| Crystal | System | Theory | Remark | Mixing energy relative to isostructural SnGeSe$_2$ and SnGeTe$_2$ sheets [meV per atom] |
|---|---|---|---|---|
| ordered Sn$_{0.5}$Ge$_{0.5}$Te$_{0.25}$Se$_{0.75}$ | two-dimensional crystal | PET-MAD-S 1.6 (machine-learned potential) | doubtful: it relaxed to a cell whose proportions differ from the given one's by over 8% | 23.56 |